First-principles data

At the HSE06 on r²SCAN geometries level, an H atom (of a hydroxyl; nearest O at 0.970 and 2.44 Å; its O has Ga at 1.89 Å (which has 4 O), In at 2.22 Å (6 O); H at 1.60 Å) at an O vacancy holding two H (charge +2; as one H on metal and a hydroxyl; the missing O was bonded to 1 In, 1 Ga and 1 Zn; nearest metals Zn at 1.9 Å, Ga at 1.9 Å, In at 2.3 Å, Ga at 3.3 Å and In at 3.7 Å) in a-InGaZnO (In:Ga:Zn = 3:2:1) (remark: such values missed their lab check, which had only other elements; a learned potential made the glass) shows a ²H quadrupolar coupling constant (C_Q) of 0.280 MHz and an asymmetry parameter η of the electric field gradient tensor of 0.08.

At the r²SCAN level, an H atom (neighbours Zn at 1.76 Å (which has 3 O), Zn at 1.94 Å (3 O), In at 2.10 Å (5 O); nearest O at 2.68 and 2.69 Å) at an O vacancy holding two H (charge +2; as one H on metal and a hydroxyl; the missing O was bonded to 1 In and 3 Zn; nearest metals Zn at 1.9 Å, Zn at 2.0 Å, In at 2.2 Å, Zn at 2.2 Å and Zn at 2.8 Å) in amorphous In-Zn-O with In:Zn = 1:2 (remark: such values missed their lab check, which had only other elements; a learned potential made the glass) shows a ²H quadrupolar coupling constant (C_Q) of 0.031 MHz and an asymmetry parameter η of the electric field gradient tensor of 0.83.

According to LAK on r²SCAN geometries, an H atom (of a hydroxyl; nearest O at 1.009 and 1.62 Å; its O has Zn at 1.96 Å (which has 4 O), In at 2.21 Å (6 O), In at 2.39 Å (6 O)) at interstitial H (charge +1; as a hydroxyl; nearest metals Zn at 2.4 Å, In at 2.6 Å, In at 2.7 Å, In at 2.8 Å and Zn at 2.8 Å) in amorphous In-Zn oxide (In:Zn = 5:1) (remark: such values missed their lab check, which had only other elements; a learned potential made the glass) has a ²H quadrupolar coupling constant (C_Q) of 0.168 MHz and an asymmetry parameter η of the electric field gradient tensor of 0.02.

At the r²SCAN level, an H atom (neighbours In at 1.74 Å (which has 4 O), In at 1.93 Å (4 O); nearest O at 2.26 and 2.33 Å) at an O vacancy holding one H (charge -1; as H on metal; the missing O was bonded to 3 In; nearest metals In at 1.7 Å, In at 1.8 Å, In at 2.2 Å, Zn at 3.1 Å and In at 3.2 Å) in amorphous InGaZnO4 (remark: such values missed their lab check, which had only other elements; a learned potential made the glass; it may ionize in a larger cell; metals trap two of the electrons, and in HSE06 such forms are almost never as stable as charge +1) shows a ²H quadrupolar coupling constant (C_Q) of 0.080 MHz and an asymmetry parameter η of the electric field gradient tensor of 0.09.

According to HSE06 on r²SCAN geometries, an H atom (neighbours Zn at 1.63 Å (which has 3 O), Zn at 1.85 Å (3 O); nearest O at 2.93 and 3.01 Å) at an O vacancy holding one H (charge +1; as H on metal; the missing O was bonded to 4 Zn; nearest metals Zn at 1.8 Å, Zn at 1.9 Å, Zn at 2.6 Å, Zn at 2.7 Å and Zn at 3.1 Å) in amorphous Ga-Zn-O with Ga:Zn = 1:5 (remark: such values missed their lab check, which had only other elements; a learned potential made the glass) has a ²H quadrupolar coupling constant (C_Q) of 0.060 MHz and an asymmetry parameter η of the electric field gradient tensor of 0.31.

At the HSE06 on r²SCAN geometries level, an H atom (neighbours Zn at 1.75 Å (which has 3 O), Zn at 1.79 Å (3 O), Zn at 1.90 Å (4 O); nearest O at 2.54 and 2.55 Å) at interstitial H (charge -1; as H on metal; nearest metals Zn at 1.7 Å, Zn at 1.8 Å, Zn at 1.9 Å, Zn at 2.6 Å and Zn at 3.3 Å) in amorphous Ga-Zn-O with Ga:Zn = 1:2 (remark: such values missed their lab check, which had only other elements; a learned potential made the glass; usually not the lowest form at this charge) shows a ²H quadrupolar coupling constant (C_Q) of -0.042 MHz and an asymmetry parameter η of the electric field gradient tensor of 0.52.

According to LAK on r²SCAN geometries, an H atom (neighbours In at 1.76 Å (which has 5 O), Zn at 1.84 Å (4 O); nearest O at 2.27 and 2.52 Å) at an O vacancy holding one H (charge -1; as H on metal; the missing O was bonded to 3 In and 1 Zn; nearest metals In at 1.9 Å, In at 2.1 Å, In at 2.6 Å, Zn at 2.7 Å and In at 2.9 Å) in amorphous In-Zn-O with In:Zn = 2:1 (remark: such values missed their lab check, which had only other elements; a learned potential made the glass; it may ionize in a larger cell; metals trap two of the electrons, and in HSE06 such forms are almost never as stable as charge +1) has a ²H quadrupolar coupling constant (C_Q) of 0.053 MHz and an asymmetry parameter η of the electric field gradient tensor of 0.33.

At the r²SCAN level, an H atom (neighbours Zn at 1.74 Å (which has 4 O), Zn at 1.78 Å (3 O); nearest O at 2.52 and 2.89 Å) at an O vacancy with one H 2.3 Å away (charge -1; as H on metal; the missing O was bonded to 1 In and 3 Zn; the metals nearest to the vacant site are In at 1.9 Å, Zn at 2.0 Å, Zn at 2.2 Å, Zn at 2.2 Å and In at 3.0 Å) in amorphous In-Zn-O with In:Zn = 1:1 (remark: such values missed their lab check, which had only other elements; a learned potential made the glass; it may ionize in a larger cell; metals trap two of the electrons, and in HSE06 such forms are almost never as stable as charge +1; the sign means little, as η is near 1) shows a ²H quadrupolar coupling constant (C_Q) of -0.033 MHz and an asymmetry parameter η of the electric field gradient tensor of 0.89.